DFT results

formula, space group, case, functional, remark, result
TaNb2MoS8, Pmm2, "neutral Mo-on-Nb antisite defect (Mo(Nb)) (site 2 of 2), supercell of 24 atoms", optB88-vdW, -, density of states within about 0.4 eV of the Fermi energy 0.564 states/eV per atom
EuCuGa3(100) surface, I4mm, t_film = 8.4 Å, HSE06, not the ground state; doubtful: it includes the strain energy of another functional's geometry, specific surface energy 0.97 J m⁻²
Zn6S5Se, P1, "neutral S self-interstitial (S(i)), supercell of 36 atoms", DD-r2SCANH, -, calculated maximum bandgap in the neighbourhood of the Fermi energy 3.030 eV; calculated HOMO-LUMO gap 3.030 eV
MnGeTe3, R-3, "sheet, 1 layer", r2SCAN+rVV10, -, net magnetization 0.80 Bohr magnetons per atom
Ca4Au5In, P4/mmm, -, HISS, -, calculated energy gap 0.00 eV
NaGeP, R3m, "neutral P vacancy, 48-atom cell", HSE06, -, calculated HOMO-LUMO gap 0.000 eV
RbH2OF(010) surface, Pnma, t_film = 6.2 Å, vdW-DF3-opt2, doubtful: it includes the strain energy of another functional's geometry, specific surface energy 0.34 J m⁻²
SnSiGe2, Pmc21, "Pb substituting for Sn (site 1 of 2), 1 in 8", optB88-vdW, doubtful: it includes the strain energy of another functional's geometry, substitution energy 0.49 eV
CaLaCo4Ge4, P4/mmm, "Y substituting for La, 1 in 4", r2SCAN, -, density of states within about 0.4 eV of the Fermi energy 0.614 states/eV per atom
Ba2MgS2I2, I4/mmm, "(100) surface, 5.0 Å film", r2SCAN, -, EA 2.28 eV
ordered Hf0.25Zr0.75Se2, R-3m, -, HSE06+D3(BJ), -, calculated maximum bandgap in the neighbourhood of the Fermi energy 0.884 eV; calculated HOMO-LUMO gap 0.884 eV
VMn2Zn, P4/mmm, "(110) surface, 6.2 Å film", PBEsol+DMFT, -, largest local d moment surviving at long times in the paramagnet 2.431 μB; largest instantaneous d-shell magnetic moment 2.947 μB
ordered Ta0.875Nb0.125C, P2/m, "neutral C vacancy defect (Vac(C)) (site 3 of 4), supercell of 32 atoms", PBEsol, -, density of states within about 0.4 eV of the Fermi energy 0.328 states/eV per atom
Si4C3Ge, Pmc21, "(010) surface, 11.3 Å film", EV93, -, calculated energy gap 0.52 eV
WMn2Si, P4/mmm, "neutral W vacancy defect (Vac(W)), supercell of 32 atoms", r2SCAN+rVV10, "doubtful: the moment doesn't fit the electron count, so bands are partly filled on this k-mesh", total magnetic moment per cell 6.963 μB; maximum atom-resolved spin moment 1.331 μB
MgInAlTe4, I-4, "Ga dopant on an In site (Ga(In)), on 1 of 5 sublattice sites", HSE06, doubtful: it includes the strain energy of another functional's geometry, substitution energy 0.08 eV
MnAuCu6, P-6m2, "neutral Mn-on-Cu antisite defect (Mn(Cu)) (site 1 of 2), supercell of 24 atoms", WC, not the ground state, density of states within about 0.4 eV of the Fermi energy 0.459 states/eV per atom; DOS spin polarization near E_F -30.24 %; total magnetic moment per cell 15.81 μB; maximum atom-resolved spin moment 3.750 μB
W2Mo3, I4/mmm, "(110) surface, 4.4 Å film", PBEsol, -, density of states within about 0.2 eV of the Fermi energy 0.994 states/eV per atom
MnAl12, Im-3, "Au substituting for Al, 4.17% Au", r2SCAN, -, a 7.421 Å; mean distance between the dopant and its 11 nearest neighbours 2.779 Å; ΔV_atom/V_atom 0.310 %
Mg7CuPb4, Imm2, intermediate defect pair, vdW-DF3-opt2, -, density of states within about 0.4 eV of the Fermi energy 0.233 states/eV per atom
HfTaMnAu9, I4/mmm, -, r2SCAN, -, E_f -0.05 eV atom⁻¹
MnC2O6, R-3, "isolated sheet, N = 4 layers", HISS, doubtful: the result may have an error that comes from the set-up or the analysis, m_e* 5.69 m_0
ordered Cd0.5Zn0.5O, P2, -, LAK, -, calculated maximum bandgap in the neighbourhood of the Fermi energy 0.538 eV; calculated HOMO-LUMO gap 0.538 eV
La2Al4Sn3Si, Amm2, -, r2SCAN, -, calculated energy gap 0.00 eV